Within r2SCAN, AuYLaSi3 [Fmmm, #69] is found to have an imaginary part of the interband dielectric function at 3 eV of 15 and an imaginary part of the interband dielectric function at 5 eV of 7.8. PtPS [P213, #198] was studied in r2SCAN, where its imaginary part of the interband dielectric function at 0.5 eV equals 107, its imaginary part of the interband dielectric function at 0.75 eV equals 33, its imaginary part of the interband dielectric function at 1 eV equals 24, its imaginary part of the interband dielectric function at 1.25 eV equals 17, its imaginary part of the interband dielectric function at 1.5 eV equals 8.0 and its imaginary part of the interband dielectric function at 2 eV equals 2.9. Within r2SCAN, GaTa2 [I4/mcm, #140] is found to have an imaginary part of the interband dielectric function at 0.5 eV of 37, an imaginary part of the interband dielectric function at 0.75 eV of 25, an imaginary part of the interband dielectric function at 1 eV of 25, an imaginary part of the interband dielectric function at 1.25 eV of 23, an imaginary part of the interband dielectric function at 1.5 eV of 21 and an imaginary part of the interband dielectric function at 2 eV of 23. Within r2SCAN, Au2Pd2Mg [C2/m, #12] is found to have an imaginary part of the interband dielectric function at 3 eV of 9.9 and an imaginary part of the interband dielectric function at 5 eV of 5.0. Au2Pd7Ba3 [R-3m, #166] was studied in r2SCAN, where its imaginary part of the interband dielectric function at 0.5 eV equals 22, its imaginary part of the interband dielectric function at 0.75 eV equals 18, its imaginary part of the interband dielectric function at 1 eV equals 18, its imaginary part of the interband dielectric function at 1.25 eV equals 26, its imaginary part of the interband dielectric function at 1.5 eV equals 32 and its imaginary part of the interband dielectric function at 2 eV equals 21. U2SeS [R-3m, #166] was studied in r2SCAN, where its imaginary part of the interband dielectric function at 0.5 eV equals 55, its imaginary part of the interband dielectric function at 0.75 eV equals 51, its imaginary part of the interband dielectric function at 1 eV equals 38, its imaginary part of the interband dielectric function at 1.25 eV equals 29, its imaginary part of the interband dielectric function at 1.5 eV equals 24 and its imaginary part of the interband dielectric function at 2 eV equals 13. Within r2SCAN, Ni3Ca3Si2 [Pnma, #62] is found to have an imaginary part of the interband dielectric function at 3 eV of 6.7 and an imaginary part of the interband dielectric function at 5 eV of 4.4. AlNi3Ti2 [Cmmm, #65] was studied in r2SCAN, where its imaginary part of the interband dielectric function at 0.5 eV equals 83, its imaginary part of the interband dielectric function at 0.75 eV equals 39, its imaginary part of the interband dielectric function at 1 eV equals 30, its imaginary part of the interband dielectric function at 1.25 eV equals 18, its imaginary part of the interband dielectric function at 1.5 eV equals 15 and its imaginary part of the interband dielectric function at 2 eV equals 12. Within r2SCAN, W5P4 [I4/m] is found to have an imaginary part of the interband dielectric function at 3 eV of 16 and an imaginary part of the interband dielectric function at 5 eV of 14. Within r2SCAN, HfNi2Sn2 [P4/nmm] is found to have an imaginary part of the interband dielectric function at 3 eV of 14 and an imaginary part of the interband dielectric function at 5 eV of 9.9. Within r2SCAN, SnZn3Ag4Ba2 [P-4m2, #115] is found to have an imaginary part of the interband dielectric function at 0.5 eV of 84, an imaginary part of the interband dielectric function at 0.75 eV of 62, an imaginary part of the interband dielectric function at 1 eV of 40, an imaginary part of the interband dielectric function at 1.25 eV of 31, an imaginary part of the interband dielectric function at 1.5 eV of 32 and an imaginary part of the interband dielectric function at 2 eV of 15. Within r2SCAN, GaNbPt2 [P63/mmc, #194] is found to have an imaginary part of the interband dielectric function at 3 eV of 19 and an imaginary part of the interband dielectric function at 5 eV of 11. CaSc4O6 [Cmcm] was studied in r2SCAN, where its imaginary part of the interband dielectric function at 3 eV equals 0.46 and its imaginary part of the interband dielectric function at 5 eV equals 0.34. Mo2Nb3Ta2 [C2/m, #12] was studied in r2SCAN, where its imaginary part of the interband dielectric function at 0.5 eV equals 111, its imaginary part of the interband dielectric function at 0.75 eV equals 62, its imaginary part of the interband dielectric function at 1 eV equals 38, its imaginary part of the interband dielectric function at 1.25 eV equals 26, its imaginary part of the interband dielectric function at 1.5 eV equals 23 and its imaginary part of the interband dielectric function at 2 eV equals 23. Al9Pd2Y3 [Immm, #71] was studied in r2SCAN, where its imaginary part of the interband dielectric function at 0.5 eV equals 44, its imaginary part of the interband dielectric function at 0.75 eV equals 37, its imaginary part of the interband dielectric function at 1 eV equals 36, its imaginary part of the interband dielectric function at 1.25 eV equals 34, its imaginary part of the interband dielectric function at 1.5 eV equals 32 and its imaginary part of the interband dielectric function at 2 eV equals 27. Within r2SCAN, Sc2Rh5ZnB2 [P4/mbm] is found to have an imaginary part of the interband dielectric function at 3 eV of 14 and an imaginary part of the interband dielectric function at 5 eV of 11. Mg2Pd9Sb [P4/mmm] was studied in r2SCAN, where its imaginary part of the interband dielectric function at 0.5 eV equals 76, its imaginary part of the interband dielectric function at 0.75 eV equals 55, its imaginary part of the interband dielectric function at 1 eV equals 43, its imaginary part of the interband dielectric function at 1.25 eV equals 35, its imaginary part of the interband dielectric function at 1.5 eV equals 33 and its imaginary part of the interband dielectric function at 2 eV equals 23. W5NbTa4 [P4/mmm, #123] was studied in r2SCAN, where its imaginary part of the interband dielectric function at 0.5 eV equals 22, its imaginary part of the interband dielectric function at 0.75 eV equals 20, its imaginary part of the interband dielectric function at 1 eV equals 21, its imaginary part of the interband dielectric function at 1.25 eV equals 21, its imaginary part of the interband dielectric function at 1.5 eV equals 22 and its imaginary part of the interband dielectric function at 2 eV equals 15. SnRh2Sc [I4/mmm, #139] was studied in r2SCAN, where its imaginary part of the interband dielectric function at 3 eV equals 14 and its imaginary part of the interband dielectric function at 5 eV equals 13. NdAuAl [Pnma] was studied in r2SCAN, where its imaginary part of the interband dielectric function at 0.5 eV equals 49, its imaginary part of the interband dielectric function at 0.75 eV equals 37, its imaginary part of the interband dielectric function at 1 eV equals 42, its imaginary part of the interband dielectric function at 1.25 eV equals 30, its imaginary part of the interband dielectric function at 1.5 eV equals 22 and its imaginary part of the interband dielectric function at 2 eV equals 17. La12Ni6Ga [Im-3] was studied in r2SCAN, where its imaginary part of the interband dielectric function at 0.5 eV equals 79, its imaginary part of the interband dielectric function at 0.75 eV equals 64, its imaginary part of the interband dielectric function at 1 eV equals 54, its imaginary part of the interband dielectric function at 1.25 eV equals 40, its imaginary part of the interband dielectric function at 1.5 eV equals 26 and its imaginary part of the interband dielectric function at 2 eV equals 17. Within r2SCAN, BaSrNi4Sn2 [P-6m2] is found to have an imaginary part of the interband dielectric function at 0.5 eV of 6.7, an imaginary part of the interband dielectric function at 0.75 eV of 6.7, an imaginary part of the interband dielectric function at 1 eV of 12, an imaginary part of the interband dielectric function at 1.25 eV of 14, an imaginary part of the interband dielectric function at 1.5 eV of 12 and an imaginary part of the interband dielectric function at 2 eV of 11. Within r2SCAN, Ga3AuNa [I4mm, #107] is found to have an imaginary part of the interband dielectric function at 0.5 eV of 36, an imaginary part of the interband dielectric function at 0.75 eV of 35, an imaginary part of the interband dielectric function at 1 eV of 20, an imaginary part of the interband dielectric function at 1.25 eV of 20, an imaginary part of the interband dielectric function at 1.5 eV of 25 and an imaginary part of the interband dielectric function at 2 eV of 18. Within r2SCAN, Ba3Pt3Ga8 [Immm] is found to have an imaginary part of the interband dielectric function at 0.5 eV of 42, an imaginary part of the interband dielectric function at 0.75 eV of 29, an imaginary part of the interband dielectric function at 1 eV of 26, an imaginary part of the interband dielectric function at 1.25 eV of 22, an imaginary part of the interband dielectric function at 1.5 eV of 20 and an imaginary part of the interband dielectric function at 2 eV of 25. Within r2SCAN, SnAg4Mg [Cmmm, #65] is found to have an imaginary part of the interband dielectric function at 0.5 eV of 42, an imaginary part of the interband dielectric function at 0.75 eV of 28, an imaginary part of the interband dielectric function at 1 eV of 21, an imaginary part of the interband dielectric function at 1.25 eV of 19, an imaginary part of the interband dielectric function at 1.5 eV of 20 and an imaginary part of the interband dielectric function at 2 eV of 18. Within r2SCAN, SnZnBa [P63/mmc, #194] is found to have an imaginary part of the interband dielectric function at 3 eV of 15 and an imaginary part of the interband dielectric function at 5 eV of 6.9. Cr7Mo6 [R-3m, #166] was studied in r2SCAN, where its imaginary part of the interband dielectric function at 0.5 eV equals 124, its imaginary part of the interband dielectric function at 0.75 eV equals 82, its imaginary part of the interband dielectric function at 1 eV equals 56, its imaginary part of the interband dielectric function at 1.25 eV equals 45, its imaginary part of the interband dielectric function at 1.5 eV equals 41 and its imaginary part of the interband dielectric function at 2 eV equals 35. Within r2SCAN, Cd4Ca5Sr [P4/mmm, #123] is found to have an imaginary part of the interband dielectric function at 3 eV of 4.8 and an imaginary part of the interband dielectric function at 5 eV of 2.3. Cr2TeSe2 [Immm, #71] was studied in r2SCAN, where its imaginary part of the interband dielectric function at 0.5 eV equals 18, its imaginary part of the interband dielectric function at 0.75 eV equals 14, its imaginary part of the interband dielectric function at 1 eV equals 14, its imaginary part of the interband dielectric function at 1.25 eV equals 13, its imaginary part of the interband dielectric function at 1.5 eV equals 12 and its imaginary part of the interband dielectric function at 2 eV equals 10. Within r2SCAN, IrSc2Si2 [C2/m, #12] is found to have an imaginary part of the interband dielectric function at 0.5 eV of 41, an imaginary part of the interband dielectric function at 0.75 eV of 28, an imaginary part of the interband dielectric function at 1 eV of 23, an imaginary part of the interband dielectric function at 1.25 eV of 18, an imaginary part of the interband dielectric function at 1.5 eV of 21 and an imaginary part of the interband dielectric function at 2 eV of 16. Cu2Mg2CaGe2 [R-3m, #166] was studied in r2SCAN, where its imaginary part of the interband dielectric function at 3 eV equals 23 and its imaginary part of the interband dielectric function at 5 eV equals 7.0. Ba4Au3Bi [I4/mmm] was studied in r2SCAN, where its imaginary part of the interband dielectric function at 3 eV equals 5.4 and its imaginary part of the interband dielectric function at 5 eV equals 4.3.